Calculated properties

[optB88-vdW//rev-vdW-DF2] reaction Mo(CH2CHCH2)Cp(CO)2* → Mo(CH2CHCH2)Cp(CO)* + CO* on Mo(110) precovered with 1.7 (Cp) per nm², 1.75 nm² cell (remark: the same calculation in rev-vdW-DF2 missed its lab check on clean surfaces' barriers): energy of the activated complex relative to the reactant in the gas phase = -4.39 eV, TS energy shift, covered minus clean surface, gas-referenced = 0.12 eV